Computed values

Calculations on the (11-20) surface of NbSi2C3 [P3m1] (6.3 Å film) with DFT (PBEsol) yield an electron affinity (EA) of 4.21 eV.
With r2SCAN+D3(BJ)-ATM, we obtain for the (10$\bar{1}$0) surface plane of trigonal Al$_{5}$GaAs$_{6}$ [P31m, trigonal] (t$_{film}$ = 12.1 Å) an electron affinity (EA) of 3.94 eV.
With r2SCAN meta-GGA, we obtain for the (11$\bar{2}$0) surface plane of B4 magnesium monoxide (t$_{film}$ = 9.9 Å) an electron affinity (EA) of 2.08 eV. As measured, MgO (Fm-3m) has an electron affinity of 1 eV.
Calculations on the (001) surface plane of rutile (titanium(IV) oxide) (t$_{film}$ = 7.3 Å) with DFT (PBEsol) yield an electron affinity (EA) of 4.00 eV. When TiO2 (rutile, P42/mnm) is measured, the electron affinity is 3.9 eV (approximate).
With WC, we obtain for the (100) surface plane of orthorhombic In$_{3}$NAs$_{2}$ [Imm2, orthorhombic] (t$_{film}$ = 8.0 Å) an electron affinity (EA) of 4.26 eV.
With r2SCAN+D3(BJ)-ATM, we obtain for the (11$\bar{2}$0) surface plane of rhombohedral Ga$_{3}$Al$_{2}$P$_{4}$As [R3m, rhombohedral] (t$_{film}$ = 7.9 Å) an electron affinity (EA) of 4.14 eV.
With RPBE, we obtain for the (11-20) surface of KBiS2 [R-3m] (8.2 Å film) an electron affinity (EA) of 2.21 eV.
Calculations on the (110) surface plane of zinc blende gallium monoarsenide (t$_{film}$ = 6.1 Å) with DFT (PBE) yield an electron affinity (EA) of 4.66 eV. In experiments on it, the electron affinity is 4.07 eV (single crystal, (110) face, photoelectric threshold minus gap).
Calculations on a two-dimensional crystal of rhombohedral SbBr$_{3}$ (antimony(III) bromide) [R$\bar{3}$, rhombohedral] (4-layer slab) with PBE0@PBE yield an electron affinity (EA) of 3.38 eV.
Calculations on a two-dimensional crystal of monoclinic BiSb$_{5}$Se$_{3}$Te$_{6}$ [Cm, monoclinic] (1L) with PBE+D3(BJ) yield an electron affinity (EA) of 4.29 eV.
With optB88-vdW, we obtain for a two-dimensional crystal of trigonal In$_{2}$SeS [P3m1, trigonal] (2-layer slab) an electron affinity (EA) of 4.82 eV.
Calculations on the (110) facet of Cs2AgGaF6 [Fm-3m] (film 6.4 angstroms in thickness) with PBE+D3 yield an electron affinity (EA) of 3.57 eV.